{"compound": "ligand redistribution YCl3(g) + AlH3(g) → YHCl2(g) + AlH2Cl(g)", "method": "collision-limit rate theory on CCSD(T)//ωB97X-D3(BJ)", "remark": "not checked against measurements; no saddle was found, and the real rate may be far lower; the pair may be trapped as a complex", "log10 of an upper limit on the rate constant (cm³ molecule⁻¹ s⁻¹) at 100 °C in the high-pressure limit": -17.8, "log10 of an upper limit on the rate constant (cm³ molecule⁻¹ s⁻¹) at 200 °C in the high-pressure limit": -15.7, "log10 of an upper limit on the rate constant (cm³ molecule⁻¹ s⁻¹) at 300 °C in the high-pressure limit": -14.2, "log10 of an upper limit on the rate constant (cm³ molecule⁻¹ s⁻¹) at 400 °C in the high-pressure limit": -13.2}
{"compound": "ligand redistribution NbBr5(g) + AlI3(g) → NbBr4I(g) + AlBrI2(g)", "method": "collision-limit rate theory on PW6B95-D3(BJ)//ωB97X-D3(BJ)", "remark": "not checked against measurements; no saddle was found, and the real rate may be far lower", "log10 of an upper limit on the rate constant (cm³ molecule⁻¹ s⁻¹) at 100 °C in the high-pressure limit": -9.8, "log10 of an upper limit on the rate constant (cm³ molecule⁻¹ s⁻¹) at 200 °C in the high-pressure limit": -9.8, "log10 of an upper limit on the rate constant (cm³ molecule⁻¹ s⁻¹) at 300 °C in the high-pressure limit": -9.8, "log10 of an upper limit on the rate constant (cm³ molecule⁻¹ s⁻¹) at 400 °C in the high-pressure limit": -9.7}
{"compound": "the gas-phase protolysis InF3 + CH3OH → In(CH3O)F2 + HF", "method": "collision-limit rate theory on PBE0-D3(BJ)//ωB97X-D3(BJ)", "remark": "the same calculation in ωB97M-V missed its lab check on rates; no saddle was found, and the real rate may be far lower", "log10 of an upper limit on the rate constant (cm³ molecule⁻¹ s⁻¹) at 100 °C in the high-pressure limit": -12.5, "log10 of an upper limit on the rate constant (cm³ molecule⁻¹ s⁻¹) at 200 °C in the high-pressure limit": -11.8, "log10 of an upper limit on the rate constant (cm³ molecule⁻¹ s⁻¹) at 300 °C in the high-pressure limit": -11.4, "log10 of an upper limit on the rate constant (cm³ molecule⁻¹ s⁻¹) at 400 °C in the high-pressure limit": -11.1}
{"compound": "ligand redistribution TiF4(g) + Al(CH3)2Cl(g) → TiClF3(g) + Al(CH3)2F(g)", "method": "collision-limit rate theory on CCSD(T)//ωB97X-D3(BJ)", "remark": "not checked against measurements; no saddle was found, and the real rate may be far lower", "log10 of an upper limit on the rate constant (cm³ molecule⁻¹ s⁻¹) at 100 °C in the high-pressure limit": -9.6, "log10 of an upper limit on the rate constant (cm³ molecule⁻¹ s⁻¹) at 200 °C in the high-pressure limit": -9.5, "log10 of an upper limit on the rate constant (cm³ molecule⁻¹ s⁻¹) at 300 °C in the high-pressure limit": -9.5, "log10 of an upper limit on the rate constant (cm³ molecule⁻¹ s⁻¹) at 400 °C in the high-pressure limit": -9.4}
{"compound": "the gas-phase abstraction NbI5 + SiH3 → NbI4 + SiH3I", "method": "collision theory for hard spheres 5 Å across", "remark": "not checked against measurements; no saddle was found, and the real rate may be far lower; one step's saddle wasn't found in DFT", "log10 of an upper limit on the rate constant (cm³ molecule⁻¹ s⁻¹) at 100 °C in the high-pressure limit": -9.4, "log10 of an upper limit on the rate constant (cm³ molecule⁻¹ s⁻¹) at 200 °C in the high-pressure limit": -9.3, "log10 of an upper limit on the rate constant (cm³ molecule⁻¹ s⁻¹) at 300 °C in the high-pressure limit": -9.3, "log10 of an upper limit on the rate constant (cm³ molecule⁻¹ s⁻¹) at 400 °C in the high-pressure limit": -9.3}
{"compound": "ligand redistribution InF3(g) + SiH2Cl2(g) → InClF2(g) + SiH2ClF(g)", "method": "collision theory for hard spheres 5 Å across", "remark": "not checked against measurements; no saddle was found, and the real rate may be far lower", "log10 of an upper limit on the rate constant (cm³ molecule⁻¹ s⁻¹) at 100 °C in the high-pressure limit": -9.6, "log10 of an upper limit on the rate constant (cm³ molecule⁻¹ s⁻¹) at 200 °C in the high-pressure limit": -9.5, "log10 of an upper limit on the rate constant (cm³ molecule⁻¹ s⁻¹) at 300 °C in the high-pressure limit": -9.5, "log10 of an upper limit on the rate constant (cm³ molecule⁻¹ s⁻¹) at 400 °C in the high-pressure limit": -9.4}
{"compound": "ligand redistribution CoCl2(g) + AlH3(g) → CoHCl(g) + AlH2Cl(g)", "method": "collision-limit rate theory on r2SCAN-D4//ωB97X-D3(BJ)", "remark": "not checked against measurements; no saddle was found, and the real rate may be far lower; the pair may be trapped as a complex", "log10 of an upper limit on the rate constant (cm³ molecule⁻¹ s⁻¹) at 100 °C in the high-pressure limit": -9.4, "log10 of an upper limit on the rate constant (cm³ molecule⁻¹ s⁻¹) at 200 °C in the high-pressure limit": -9.3, "log10 of an upper limit on the rate constant (cm³ molecule⁻¹ s⁻¹) at 300 °C in the high-pressure limit": -9.3, "log10 of an upper limit on the rate constant (cm³ molecule⁻¹ s⁻¹) at 400 °C in the high-pressure limit": -9.3}
{"compound": "insertion TiBr4(g) + SiH2(g) → Ti(SiH2Br)Br3(g)", "method": "collision theory for hard spheres 5 Å across", "remark": "not checked against measurements; no saddle was found, and the real rate may be far lower; may be far slower at low pressure", "log10 of an upper limit on the rate constant (cm³ molecule⁻¹ s⁻¹) at 100 °C in the high-pressure limit": -9.4, "log10 of an upper limit on the rate constant (cm³ molecule⁻¹ s⁻¹) at 200 °C in the high-pressure limit": -9.3, "log10 of an upper limit on the rate constant (cm³ molecule⁻¹ s⁻¹) at 300 °C in the high-pressure limit": -9.3, "log10 of an upper limit on the rate constant (cm³ molecule⁻¹ s⁻¹) at 400 °C in the high-pressure limit": -9.3}